PBEsol on HSE06 geometries gives the Be-Mg pair (Be$_\text{C}$–Mg$_\text{C}$) in diamond (carbon) (charge 0, spin 1, about C3v symmetry, nucleus: C with 4 C at 1.53 to 1.54 Å, 2.39 Å from the atom with the most spin, mean of 6 alike) an isotropic ¹³C hyperfine coupling constant of 10.1 MHz, a ¹³C anisotropic hyperfine parameter b (A∥ = a + 2b) of 2.24 MHz and a ∫(ρ↑ − ρ↓) dV over the atom's Voronoi cell of 0.033 electrons. DD-PBE0 on HSE06 geometries predicts that the C-F pair (C$_\text{Si}$–F$_\text{C}$) in 4H-carborundum (P6$_{3}$mc) (4H polytype, charge 0, spin 1/2, on the hexagonal site of Si and the quasi-cubic site of C, about Cs symmetry, nucleus: C with 1 C at 1.57 Å and 3 Si at 1.90 to 1.95 Å, 1.57 Å from the atom with the most spin, mean of 2 alike) has an isotropic ¹³C hyperfine coupling constant of -16.3 MHz, a ¹³C anisotropic hyperfine parameter b (A∥ = a + 2b) of 1.91 MHz and a ∫(ρ↑ − ρ↓) dV over the atom's Voronoi cell of 0.018 electrons.